Calculated properties

Sn$_3$Sb$_2$ (Pn-3m) ((001) in-plane biaxial strain of +2%) was studied in PBE, where its total energy per atom referenced to zero strain equals 1.389 meV atom⁻¹ and its average in-plane stress (tensile positive) equals 0.289 GPa. Within PBE, Cu$_2$PbNP (P4/mmm) is found to have a lattice parameter along the a axis of 3.898 Å, a lattice parameter c of 5.391 Å, a density ρ of 7.686 g/cm^3, a ⟨d$_{NN}$⟩ of 2.260 Å, a shortest center-to-vertex distance in the Cu coordination polyhedron of 1.949 Å and a maximum distance from Cu to its first-shell neighbors of 1.949 Å. Cu$_2$CdSnO$_4$ (P-3m1) ((11-20) in-plane biaxial strain of +1.6%) was studied in r2SCAN, where its volume per atom equals 14.7 Å3/atom. ordered Hf$_{0.25}$Ti$_{0.75}$O$_2$ (Cm) ((100) in-plane biaxial strain of -2%) was studied in GFN1-xTB (tight binding) (remark: doubtful), where its conduction-band effective mass equals 5.31 mₑ. Within PET-MAD-S 1.6 (machine-learned potential), SnMgSeTe (P3m1) (remark: without LO-TO splitting) is found to have a maximum zone-center phonon frequency (no LO-TO splitting) of 239 cm-1. MnFe$_5$ (P-3m1) ((0001) in-plane biaxial strain of +1.5%) was studied in MEAM (force field), where its volume per atom equals 12.1 Å3/atom. WGeSi (Cm) (+2% biaxial strain in the (001) plane) was studied in PET-OMat-S (machine-learned potential), where its total energy per atom referenced to zero strain equals 13.80 meV atom⁻¹ and its average in-plane stress (tensile positive) equals 7.300 GPa. Pt$_3$Ni$_5$Si$_4$ (P3m1) was studied in PET-OMat-S (machine-learned potential), where its incompressibility equals 159 GPa. CdAl$_2$Se$_2$Te$_2$ (C2) ((001) in-plane biaxial strain of +3%) was studied in PW91, where its calculated lowest direct bandgap equals 1.469 eV. Within HSE06, tetragonal Ruddlesden-Popper Sr3Hf2O7 (I4/mmm) (at 4.5 GPa) is found to have a calculated lowest direct bandgap of 5.508 eV. Within LDA, WMo4As4P (Cm) is found to have a volume per atom of 15.5 Å3/atom. Within PBEsol, MgCd4Se2Te3 (I-4m2) (+1.5% uniaxial strain along [110]) is found to have an average transverse strain of -0.627 %. Fe$_2$Co$_2$Ni (R3m) ((0001) in-plane biaxial strain of -3%) was studied in SevenNet-0 (machine-learned potential), where its volume per atom equals 10.3 Å3/atom. Within PBEsol, B2 RuSi (-1.5% [001] uniaxial strain) is found to have a total energy per atom referenced to zero strain of 4.329 meV atom⁻¹ and a uniaxial tensile stress (negative in compression) of -7.196 GPa. Hf$_2$TiS$_3$Se$_3$ (P3m1) was studied in optB88-vdW, where its volume per atom equals 22.8 Å3/atom. Within SevenNet-l3i5 (machine-learned potential), Ru5Co3Al8 (Pmmm) is found to have an enthalpy of formation of -0.67 eV per atom.